Task: estimate the r²SCAN+rVV10 result for the (001) surface plane of Cs2GeSe3 [C2/m, no. 12] (outermost layer Se, subsurface Cs).
Answer: specific surface energy 0.2 J/m²

Q: What does r2SCAN give for the (010) surface of TiO(SO4)·H2O [P212121] (ending in O over Ti, O, O, O, OSH2, O, O, OSH2, O, O, O, Ti, O, O, Ti, O, O, O and OSH2)?
A: The specific surface energy is 0.5 J/m².

Task: estimate the r2SCAN result for the (10-11) surface plane of Ni3Cu intermetallic [R-3m, no. 166] (outermost layer a half layer of Cu, subsurface Ni).
Answer: specific surface energy 2.2 J/m²

Task: estimate the r2SCAN result for the (10-12) surface plane of CaMg5As4 (calcium magnesium arsenide) [P-3m1, no. 164] (outermost layer Mg, subsurface Mg and As).
Answer: specific surface energy 0.6 J/m²

Q: What does r²SCAN+U give for the (10-1) surface of Na3VF6 [P21/c] (ending in F over F)?
A: The specific surface energy is 0.6 J/m².

Q: What does r2SCAN give for the (010) surface plane of double perovskite Ca2MgWO6 (outermost layer O, subsurface O)?
A: The specific surface energy is 1.3 J/m².

In the lab, Cu (Fm-3m) shows a mean surface energy of 1.65 J/m² (solid-vapor).
Q: What does r2SCAN give for the (10-11) surface plane of 9R Cu (outermost layer Cu, subsurface Cu and Cu)?
A: The specific surface energy is 1.6 J/m².

Task: estimate the r2SCAN result for the (010) surface of AgS2O6F2 [P21/c] (ending in half a plane of F over O, half a plane of O, S, S, O, O, 2 O (out of 3 O), half a plane of F and 2 Ag).
Answer: specific surface energy 0.2 J/m²

Task: estimate the r2SCAN result for the (100) surface plane of cubic BaTiO3 (outermost layer a half layer of TiO2, subsurface BaO).
Answer: specific surface energy 1.2 J/m²

Task: estimate the r2SCAN result for the (001) surface plane of pre-perovskite PbTiO3 [I4/m, no. 87] (outermost layer PbTiO3, subsurface PbTiO3).
Answer: specific surface energy 0.8 J/m²

Task: estimate the r2SCAN result for the (110) surface plane of Y3In5 intermetallic [Cmcm, no. 63] (outermost layer In, subsurface Y).
Answer: specific surface energy 1.0 J/m²

Q: What does r2SCAN give for the (10-10) surface plane of CsK2Sc(PO4)2 [P-3m1, no. 164] (outermost layer K (out of KPO), subsurface O, PO (out of KPO) and 2 O)?
A: The specific surface energy is 0.7 J/m².

Task: estimate the r2SCAN result for the (010) surface plane of Ag2FeGeSe4 [Pmn21, no. 31] (outermost layer Ag2Se2, subsurface FeGeSe).
Answer: specific surface energy 0.2 J/m²

Task: estimate the r²SCAN+U+rVV10 result for the (010) surface plane of Tl2MnF5·H2O [Cmcm, no. 63] (outermost layer O, subsurface 2 H, 2 F, 2 Tl and Mn2F6).
Answer: specific surface energy 0.4 J/m²

Task: estimate the r2SCAN result for the (10-10) surface plane of hexagonal WO3 [P6/mmm, no. 191] (outermost layer a half layer of WO, subsurface 2 O).
Answer: specific surface energy 0.2 J/m²

Q: What does r2SCAN give for the (100) surface plane of LaCoAl4 intermetallic [Pmma, no. 51] (outermost layer a half layer of Al, subsurface Al and LaCoAl)?
A: The specific surface energy is 1.7 J/m².